Pd3Tl2S2 (R-3m); PET-OMAD-S (machine-learned potential); B_0 64 GPa
intermetallic Sc3RhCu2 (P-3m1), (10-10) surface plane, t_film = 7.8 Å; HSE; theoretical bandgap energy 0.00 eV
intermetallic WRh2Cu, (100) film, ~8 Å slab cut parallel to {110} of the tetragonal parent structure, with Ni occupying the outermost Cu sites; HSE; D(E) averaged from about 0.2 eV below to about 0.2 eV above E_F 0.726 states/eV per atom
AsTe2 (P-3m1), (11-20) surface, 14.5 Å film; PET-OMat-S (machine-learned potential); surface formation energy 0.22 J m⁻²
Ca4La2As3O2 (I4/mmm), neutral hydrogen at an interstitial site, 44-atom supercell, referenced to the pure elements; r²SCAN; formation energy -0.76 eV
Sn2SSe3 (P-1), sheet, 2 layers thick; r²SCAN+D3(BJ); ionization potential 6.40 eV
intermetallic Ba2PtPdGa6 (R-3m), neutral platinum monovacancy, 40-atom supercell, referenced to the pure elements; GGA-PBEsol; formation energy 2.37 eV
lithium hexahydridoplatinate(IV) (Fm-3m), (111) surface plane, t_film = 7.6 Å; r²SCAN; EA 2.61 eV
Ca3Y3As2PS3 (Cm); TASK; harmonic mean of the directional hole effective masses 0.493 m_0
Ga4AlAsSb4 (Cm); TM (remark: doubtful: it includes the strain energy of another functional's geometry); formation energy -0.11 eV atom⁻¹
intermetallic Ti2Ga (I4/mmm), neutral gallium antisite on the titanium site, 27-atom host supercell, Ga-rich regime; PET-OMat-S (machine-learned potential); formation energy -0.49 eV
magnesium boride (Mg2B) (C2/m); r²SCAN; lattice parameter along the a axis 5.457 angstrom; b-axis length 3.149 angstrom; c-axis lattice parameter 11.15 angstrom
Ir3Zn (Imm2), (100) surface, 8.2 Å film; r²SCAN; D(E) averaged from about 0.2 eV below to about 0.2 eV above E_F 0.899 states/eV per atom
intermetallic PdCu4Zn5 (P4/mmm); MACE-MPA-0 (machine-learned potential); Hill-averaged shear modulus G_H 34.16 GPa; VRH Young's modulus 93.21 GPa; elastic stiffness c11 124.3 GPa; elastic stiffness c12 110.9 GPa; elastic stiffness c13 107.8 GPa; elastic stiffness c33 128.6 GPa
brookite titanium dioxide, (010) surface plane, t_film = 9.2 Å; r²SCAN; EA 5.26 eV; vs experiment: TiO2 (phase not stated): electron affinity = 3.9 eV
YZr2Zn9 (C2/m), Na substituting for Zr, 1 in 6; r²SCAN+SOC; D(E) averaged from about 0.4 eV below to about 0.4 eV above E_F 0.526 states/eV per atom
sodium niobium sulfide (NaNbS6) (Cc), neutral sodium monovacancy, 32-site supercell; r²SCAN; total spin magnetic moment of the cell 1 μB; largest atomic spin magnetic moment 0.169 μB
platinum dialuminide, (311) film, slab thickness of about 7 Å; LDA; D(E) averaged from about 0.2 eV below to about 0.2 eV above E_F 0.536 states/eV per atom
intermetallic DyCd2 (P6/mmm), (11-20) surface plane, t_film = 4.9 Å; r²SCAN; work function Φ 3.58 eV
strontium selenate (P21/c), (001) surface plane, t_film = 3.5 Å; HSE; theoretical direct band gap 5.967 eV
intermetallic Sc6RuCo (I4/mmm); r²SCAN; D(E) averaged from about 0.4 eV below to about 0.4 eV above E_F 0.752 states/eV per atom; spin polarization P close to the Fermi level 48.15 %; largest atomic spin magnetic moment 1.210 μB
AgZnAsO4 (I-4); HISS+SOC; theoretical direct band gap 4.278 eV
aluminum telluride (R-3); r²SCAN; formation energy -0.41 eV atom⁻¹; vs experiment: Al2Te3 (phase not stated): formation enthalpy = -78 kcal/mol (298 K, combustion microbomb calorimetry)
MgZn3S3Se (P3m1), (11-20) surface, 3.9 Å film; GGA-PBEsol; ionization potential 6.27 eV